Simulation summary

We ran MACE-MPA-0+D3(BJ) (machine-learned potential) on B3 zinc oxide (-1.5% axial strain in the [111] direction) and found that its strain energy Es is 1.463 meV atom⁻¹ and its σ_uniaxial (tensile > 0) is -2.560 GPa.
When lithium zirconium nitride (Li₂ZrN₂) (space group P3̄m1, trigonal) (+2% uniaxial deformation along [112̄0], cell otherwise fixed) is calculated with PET-OMat-S (machine-learned potential), the strain energy Es is 4.346 meV atom⁻¹ and the σ_uniaxial (tensile > 0) is 6.645 GPa.
We ran PET-OMAD-S (machine-learned potential) on hexagonal close-packed magnesium (ε_biax = +3% in the (0001) plane, all other strains zero) and found that its strain energy Es is 10.06 meV atom⁻¹ and its ⟨σ∥⟩ (tension positive) is 2.226 GPa.
When antifluorite rubidium selenide (space group Fm3̄m, cubic) ((001)-plane biaxial strain: +2.4%) is calculated with PBE, the strain energy Es is 3.781 meV atom⁻¹ and the ⟨σ∥⟩ (tension positive) is 0.639 GPa.